Simulation summary

P-for-Ni substitution at the (110) twin interface in MnP-type NiSi, one solute atom per 0.68 nm²; PBEsol (remark: not checked against measurements); E_seg,min (from a substitutional site in bulk NiSi, negative if bound): -0.57 eV